First-principles data

Compound & Space group & Case & Method & Remark & Result \\
\hline
clean AlAs(110) surface & - & reaction Mg (adatom) + Al (top layer) → Mg (top layer) + Al (adatom) (an adatom's exchange into the top layer), in-plane supercell area 1.36 nm² & rev-vdW-DF2//r²SCAN+rVV10 & not checked against measurements & reaction energy 0.15 eV \\
wurtzite AlN & - & aluminum-site magnesium paired with aluminum-site titanium, charge -1, spin 1/2, about Cs symmetry, nucleus: Mg with 4 N at 2.01 to 2.07 Å, part of the defect, 3.0 Å from the atom with the most spin & PBEsol on HSE06 geometries & the isotropic part lacks core polarization & isotropic ²⁵Mg hyperfine coupling a 0.23 MHz; axial ²⁵Mg hyperfine coupling b (A∥ = a + 2b) -0.15 MHz \\
Ti & P63/mmc & Ga on Ti's site at the top of the slip by 1/3[-12-10] on (10-10) & RPBE on r²SCAN geometries & not checked against measurements & segregation energy (on the site nearest the fault plane, negative if bound) 0.278 eV; segregation energy (on the lowest site near the fault, negative if bound) -0.164 eV \\
clean Mo(110) surface & - & surface Mo atom (bonded to 10 Mo, and to Al of the adsorbate; 0.1 Å below the adsorbate-free surface's top heavy atom) beside the adsorbed product of the step AlHMe2 → AlMe2* + H*, coverage 0.89 × 10¹⁴ cm⁻² & r²SCAN ΔSCF on r²SCAN+rVV10 geometries & its lab check passed, but had no case like this; the product may have lower forms & core-level Mo 3d5/2 binding energy (from the Fermi level, calibrated to one measured line) 227.48 eV; core-level Mo 3d5/2 binding-energy shift (relative to the substrate's own line) -0.42 eV; initial-state part of the Mo 3d5/2 shift (relative to the substrate's own line) -0.34 eV; final-state (screening) part of the Mo 3d5/2 shift (relative to the substrate's own line) -0.08 eV \\
Bi at the Σ5 (001) twist grain boundary in fcc Cu & - & Γ = 1/0.64 atoms/nm² & DFT (r2SCAN) & this method missed its lab check & segregation energy from a substitutional site in bulk Cu (negative if bound) (most stable site) -1.09 eV \\
polar orthorhombic (Pca21) Hf0.5Zr0.5O2 with Y on 12.5% of the cation sites and Mo on 6.25% of the cation sites & - & stress-free, one quasi-random Hf13Zr13Y4Mo2O64 cell, single domain, axis 1 the long one and 3 along the polarization as counted from fluorite & DFT (PBEsol) & not checked against measurements & piezoelectric constant d33 -2.9 pm/V; piezoelectric constant d31 -4.9 pm/V; piezoelectric constant d32 -2.3 pm/V; piezoelectric constant d15 -4.5 pm/V; piezoelectric constant d24 9.3 pm/V; piezoelectric constant d33,f of a clamped film (along c) -5.06 pm/V \\
the reactant complex of the gas-phase ligand exchange GaF3 + Si(CH3)3(N(CH3)2) → Ga(N(CH3)2)F2 + SiF(CH3)3 & - & singlet & ωB97M-V//ωB97X-D3(BJ) & not checked against measurements & enthalpy at 298 K relative to the separated reactants -182.6 kJ/mol \\
amorphous Ga-Zn oxide (Ga:Zn = 1:2) & - & O atom (bonded to 1 Ga and 3 Zn; 3.68 Å from the defect) at interstitial H (charge -1; as H on metal; nearest metals Zn at 1.7 Å, Ga at 1.8 Å, Ga at 2.7 Å, Zn at 2.8 Å and Zn at 3.0 Å) & DFT (r2SCAN) & not checked against measurements; a learned potential made the glass; usually not the lowest form at this charge; includes a lasting rearrangement of the glass; without the cell's charged background, about 0.2 eV higher per unit of positive charge; with the core hole its sign may differ & initial-state O 1s binding-energy shift (relative to its element's mean in the defect-free film) -0.03 eV; initial-state O 1s binding-energy shift (relative to the same atom without the defect) -0.17 eV \\